Computed values

Calculations on NaLiSeO4 (space group No. 216) with RPA@r2SCAN yield a formation energy of -1.40 eV atom⁻¹.
Calculations on WPt2Cu (space group P4/mmm) with PET-OMAD-S (machine-learned potential) yield a formation energy of -0.26 eV atom⁻¹.
With SCAN+rVV10, we obtain for Cd2SrWO6 (space group C2/m) a formation energy of -2.12 eV atom⁻¹.
With r2SCAN, we obtain for SrP (space group No. 12) a formation energy of -1.05 eV atom⁻¹.
Calculations on LaY2CuO6 (space group Pm) with r2SCAN yield a formation energy of -3.00 eV atom⁻¹.
With MS1, we obtain for InGa5P3Sb3 (space group P3m1) a formation energy of -0.15 eV atom⁻¹.
With MS2, we obtain for Ca2PtSe (space group No. 123) (remark: doubtful: it includes the strain energy of another functional's geometry) a formation energy of -1.21 eV atom⁻¹.
Calculations on Mg3HgS4 (space group Cmmm) with PBEsol yield a formation energy of -1.09 eV atom⁻¹.
Calculations on RuIrNiAl3 (space group P4mm) with LDA yield a formation energy of -0.80 eV atom⁻¹.
With r2SCAN, we obtain for Ta2AgAl5 (space group P4/mmm) a formation energy of -0.11 eV atom⁻¹.
Calculations on NiPdAg4 (space group No. 47) with SevenNet-0 (machine-learned potential) yield a formation energy of 0.07 eV atom⁻¹.
With vdW-DF2, we obtain for LaAuZn3 (space group I4mm) a formation energy of -0.51 eV atom⁻¹.
Calculations on WTi (space group No. 227) with PET-MAD-S 1.6 (machine-learned potential) yield a formation energy of -0.09 eV atom⁻¹.
Calculations on Pt2CuAl (space group No. 225) with r2SCAN yield a formation energy of -0.71 eV atom⁻¹.
Calculations on CaRh2O6 (space group No. 162) with MS1 (remark: doubtful) yield a formation energy of -1.29 eV atom⁻¹.
With PET-OMat-S (machine-learned potential), we obtain for VPtGa2 (space group No. 123) a formation energy of -0.32 eV atom⁻¹.
With PET-MAD-S 1.6 (machine-learned potential), we obtain for KAuTe (space group F-43m) a formation energy of -0.50 eV atom⁻¹.
With r2SCAN, we obtain for Pb3ZnSTe2Se (space group No. 6) a formation energy of -0.53 eV atom⁻¹.
Calculations on AgCuZnTiSe4 (space group I-4) with PBEsol yield a formation energy of -0.53 eV atom⁻¹.
Calculations on Nb3V2CN4 (space group No. 156) with PBEsol yield a formation energy of -1.07 eV atom⁻¹.
With HSE06, we obtain for AuNi2Sn (space group No. 123) a formation energy of -0.11 eV atom⁻¹.
With r2SCAN, we obtain for Hf3TaPd2 (space group No. 99) a formation energy of -0.41 eV atom⁻¹.
With LDA, we obtain for Ba2Ca4HfO8 (space group No. 139) a formation energy of -3.34 eV atom⁻¹.
With MACE-MPA-0 (machine-learned potential), we obtain for VCu2 (space group No. 71) a formation energy of 0.14 eV atom⁻¹.